Crystal	Case	Method	Remark	Result
amorphous multicomponent oxide with In, Ga and Zn cations in a mole ratio of 3:2:1	In atom (bonded to 5 O; 3.48 Å from the defect) at an O vacancy holding one H (charge -1; as H on metal; the missing O was bonded to 3 In; nearest metals In at 1.9 Å, In at 2.0 Å, In at 2.4 Å, In at 3.0 Å and Ga at 3.5 Å)	LAK on r2SCAN geometries	such values missed their lab check, which had only other elements; a learned potential made the glass; metals trap two of the electrons, and in HSE06 such forms are almost never as stable as charge +1	quadrupole coupling C_Q of ¹¹⁵In -99 MHz
amorphous multicomponent oxide with In, Ga and Zn cations in a mole ratio of 3:1:1	In atom (bonded to 4 O; to 5 O without the defect; 2.46 Å from the defect) at an O vacancy holding two H (charge +2; as one H on metal and a hydroxyl; the missing O was bonded to 4 In; nearest metals In at 2.1 Å, In at 2.5 Å, In at 2.6 Å, In at 3.1 Å and In at 3.7 Å)	HSE06 on r2SCAN geometries	such values missed their lab check, which had only other elements; a learned potential made the glass	quadrupole coupling C_Q of ¹¹⁵In -294 MHz
a-InGaZnO4 at a low density of 4.75 g/cm³	In atom (bonded to 5 O; 3.41 Å from the defect) at an O vacancy with one H 4.1 Å away (charge +1; as H on metal; the missing O was bonded to 2 Ga and 1 Zn; the metals nearest to the vacant site are Zn at 2.0 Å, Ga at 2.5 Å, Ga at 3.3 Å, In at 3.6 Å and In at 3.7 Å)	HSE06 on r2SCAN geometries	such values missed their lab check, which had only other elements; a learned potential made the glass; includes a lasting rearrangement of the glass	quadrupole coupling C_Q of ¹¹⁵In 268 MHz
amorphous In-Zn-O with In:Zn = 5:1	In atom (bonded to 5 O; to 6 O without the defect; 3.43 Å from the defect) at an O vacancy (charge +2; the missing O was bonded to 4 In; nearest metals In at 2.3 Å, In at 2.7 Å, In at 2.7 Å, In at 2.8 Å and In at 3.4 Å)	r2SCAN meta-GGA	such values missed their lab check, which had only other elements; a learned potential made the glass; the sign means little, as η is near 1	quadrupole coupling C_Q of ¹¹⁵In 254 MHz; field-gradient asymmetry η 0.95
amorphous In-Ga oxide (In:Ga = 3:1)	In atom (bonded to 6 O; 3.98 Å from the defect) at interstitial H (charge -1; as H on metal; nearest metals In at 1.8 Å, In at 2.1 Å, In at 2.8 Å, In at 2.9 Å and In at 3.5 Å)	r2SCAN meta-GGA	such values missed their lab check, which had only other elements; a learned potential made the glass; usually not the lowest form at this charge	quadrupole coupling C_Q of ¹¹⁵In 183 MHz; field-gradient asymmetry η 0.55
amorphous In-Ga oxide (In:Ga = 1:2)	In atom (bonded to 6 O; 2.91 Å from the defect) at interstitial H (charge +1; as a hydroxyl; nearest metals Ga at 2.3 Å, Ga at 2.5 Å, Ga at 2.6 Å, In at 2.8 Å and In at 2.9 Å)	LAK on r2SCAN geometries	such values missed their lab check, which had only other elements; a learned potential made the glass	quadrupole coupling C_Q of ¹¹⁵In 191 MHz
amorphous multicomponent oxide with In, Ga and Zn cations in a mole ratio of 10:1:1	In atom (bonded to 6 O; 2.73 Å from the defect) at interstitial H (charge +1; as a hydroxyl; nearest metals In at 2.5 Å, In at 2.6 Å, In at 2.6 Å, In at 2.7 Å and In at 3.2 Å)	LAK on r2SCAN geometries	such values missed their lab check, which had only other elements; a learned potential made the glass	quadrupole coupling C_Q of ¹¹⁵In -102 MHz
amorphous In-Ga-Zn oxide (In:Ga:Zn = 2:1:2)	In atom (bonded to 5 O at 2.15 to 2.27 Å), defect-free, quenched sample 6	HSE06 on r2SCAN geometries	such values missed their lab check, which had only other elements; a learned potential made the glass	quadrupole coupling C_Q of ¹¹⁵In 207 MHz